When the reaction Rh(MeCp)(chd)* + O* → Rh(cyclo[C(CH2)CHCHCHCH])(chd)* + OH* on Rh(211) precovered with 7.9 O per nm² (1.78 nm² cell, chd: 1,3-cyclohexadiene) is calculated with rev-vdW-DF2 (remark: the layer rearranges into a higher form than its reference, and a lower one may exist), the TS C···H distance (bond cleavage) is 1.34 Å, the H-O separation at the saddle point for the nascent bond is 1.40 Å, the ν‡ (magnitude of the imaginary frequency, fixed slab) is 1401 cm^-1, the net Bader charge on the adsorbate in the activated complex is -0.21 e and the change in forward activation energy on including zero-point energy is -0.15 eV. When the reaction Cu(P(CH3)3)(Cp)* → Cu(cyclo[CCHCHCHCH])(P(CH3)3)* + H* on Cu(111) is calculated with harmonic transition-state theory on r2SCAN+rVV10//rev-vdW-DF2 (remark: the same calculation in rev-vdW-DF2 missed its lab check on barriers), the 200 °C forward rate constant, log10(k/s⁻¹) is 0.2, the 300 °C forward rate constant, log10(k/s⁻¹) is 2.4, the 400 °C forward rate constant, log10(k/s⁻¹) is 3.9 and the log10 of the fraction of gas-phase collisions with the surface that lead to reaction at 300 °C is 0.0. When the gas-phase ligand exchange WHF5 + BH3 → WH2F4 + BH2F is calculated with transition-state theory with Eckart tunneling on r2SCAN-D4//ωB97X-D3(BJ) (ωB97X-V for some structures) (remark: not checked against measurements; overstated, as the saddle lies below the reactants), the log10(k_∞/cm³ molecule⁻¹ s⁻¹) at 100 °C is -9.2, the log10(k_∞/cm³ molecule⁻¹ s⁻¹) at 200 °C is -9.3, the log10(k_∞/cm³ molecule⁻¹ s⁻¹) at 300 °C is -9.6 and the log10(k_∞/cm³ molecule⁻¹ s⁻¹) at 400 °C is -10.1. When Zn_4 cluster on the clean TiC(100) surface (lowest flat-lying form) is calculated with r2SCAN+rVV10, the minimum intra-cluster Zn-Zn bond length is 2.46 Å, the shortest bond length to surface C is 2.05 Å, the net atomic charge summed over the cluster, Bader method is 0.64 e, the sum of the Hirshfeld spin moments of the cluster atoms is 0.0 μ_B and the cluster–substrate binding energy excluding the relaxation of the detached cluster (positive = bound) is 4.69 eV. We ran HSE06 ΔSCF on a C atom (bonded to 1 H at 1.10 Å and 3 Si at 1.92 to 1.97 Å; bonded to the added H; 3.8 Å into the 4H-SiC from the interface at the Si face (0001) of 4H-SiC) at interstitial H (charge +1; 4.5 Å into the 4H-SiC from the interface at the Si face (0001) of 4H-SiC) in a stack of SiO2 on the polar faces of 4H-SiC (model 3) (remark: atoms' shifts narrowly missed their lab check; one small model of the interface) and found that its C 1s BE shift (reference: mean peak position inside defect-free 4H-SiC) is 1.62 eV. We ran HSE on N substituting for O, with H added, near the a-Al₂O₃/a-In₃GaZn₂O₈ interface (0.1 Å into the amorphous In3GaZn2O8 from interface 1) (remark: one site in one model; one charge is only metastable; the glass itself may hold the carrier; includes a wider rearrangement of the stack; this method missed its lab check) and found that its ε(+2/+1) − E_VBM, a-In₃GaZn₂O₈ is 2.65 eV. When the reaction AlH(N(CH3)2)2* → AlH(N(CH3)2)* + N(CH3)2* on Al-terminated Ni2Al3(10-11) is calculated with optB88-vdW//rev-vdW-DF2 (remark: the same calculation in rev-vdW-DF2 missed its lab check), the activation energy from the adsorbed reactant is 0.78 eV and the E_a,app (from the gas-phase reactant) is -2.53 eV. We ran r2SCAN+rVV10 on rock salt GaN with Li on 12.5% of the cation sites and P on 12.5% of the cation sites (stress-free, one quasi-random Ga36Li6P6N48 cell) and found that its effective coordination of N atoms is 4.9 and its average length of bonds to N is 2.018 Å.